Simulation summary

* unsupported MgO(100) film (NaCl structure, Fm-3m, 8 cation layers), 2×2 slab, coverage of 1 H2O per 35 Å² on each face: r2SCAN+rVV10 (remark: not checked against measurements) average bond length d_avg of surface O coordinated to 5 metal atoms 2.10 angstrom, avg. Bader charge of surface O (CN = 5) -1.66 e, mean H2O–cation bond distance for surface H2O with 1 cation neighbour 2.19 angstrom, mean Bader charge of surface μ_1-H2O -0.06 e